Calculations on the (001) surface of HfGe (Fm-3m) (21.5 Å film) with r²SCAN yield a WF of 4.41 eV.

Calculations on HfCo$_6$Zn$_5$ (Cmmm) with HSE06 yield an average DOS within approximately ±0.4 eV of the Fermi level of 0.423 states/eV per atom.

With PET-MAD-S 1.6 (machine-learned potential), we obtain for a Ge substitutional on Al (site 6 of 10) in AgAl$_5$ (P3m1) (1 in 40) a substitutional energy of 0.54 eV.

Calculations on a neutral vacant Rh site in RhHg$_2$ (P4/mmm) (24-atom cell, Rh-rich) with HSE06 (remark: doubtful: it includes the strain energy of another functional's geometry) yield an E$_f$ of 0.86 eV.

With HSEsol, we obtain for Cs$_4$IrO$_4$ (C2/m) a total magnetic moment per atom of 0.33 Bohr magnetons per atom.

Calculations on TiVC (I-4m2) with HSE06 yield an average DOS within approximately ±0.4 eV of the Fermi level of 0.388 states/eV per atom.

Calculations on a Se substitutional on S in Cu$_3$NbS$_2$Te$_2$ (Cmm2) (1 in 8) with r²SCAN+rVV10 yield a calculated largest E$_g$ near the Fermi energy of 1.132 eV and a calculated E$_{LUMO}$ − E$_{HOMO}$ of 1.132 eV.

With AM05, we obtain for a neutral H interstitial in NbPdGe (P-62m) (27-atom cell, from the pure elements) (remark: doubtful: it includes the strain energy of another functional's geometry) an E$_f$ of 0.15 eV.

With rMS-RPBEl, we obtain for Sr3HfNb2O9 (P4/mmm) an average DOS within approximately ±0.4 eV of the Fermi level of 0.171 states/eV per atom.

With r²SCAN, we obtain for ordered Mg$_{0.5}$Cd$_{0.5}$Se (Pmc2$_1$) a unit-cell parameter a of 4.283 Å, a lattice constant b of 7.394 Å and a lattice constant c of 6.957 Å.

Calculations on a Cd substitutional on Zn in AgZn$_4$In (F$\bar{4}$3m) (1 in 16) with HSE06 (remark: doubtful: it includes the strain energy of another functional's geometry) yield a substitutional energy of 0.05 eV.

Calculations on MgPt$_2$In (P4/mmm) with r²SCAN+SOC yield an average DOS within approximately ±0.4 eV of the Fermi level of 0.272 states/eV per atom.

With mBEEF, we obtain for the (001) surface of Hf2Au8Zn (Immm) (12.7 Å film) (remark: doubtful: it includes the strain energy of another functional's geometry) a surface energy σ of 1.34 J m⁻².

With mBEEF, we obtain for a 2D sheet of Hf$_3$S$_5$Te (P31m) (4 layers) (remark: doubtful) a VBM depth below vacuum of 6.18 eV.

With r²SCAN+D3(BJ)-ATM, we obtain for a (11$\bar{2}$0)-oriented surface of InAlO$_3$ (R3c) (7.7 Å film) a VBM depth below vacuum of 6.79 eV.

Calculations on a neutral vacant Zn site in CaAu$_6$Zn$_6$ (P6/mmm) (39-atom cell) with PBEsol yield an average DOS within approximately ±0.4 eV of the Fermi level of 0.333 states/eV per atom.